DFT results

rhombohedral MgCdZn₂S₄ (magnesium cadmium zinc sulfide) (R3m), -2.4% strain applied along the [112̄0] axis by PBEsol => static dielectric constant 8.7
β-TaNO (P2₁/c), under biaxial strain of +1.6% in the (010) plane by PBEsol => static dielectric constant 26.7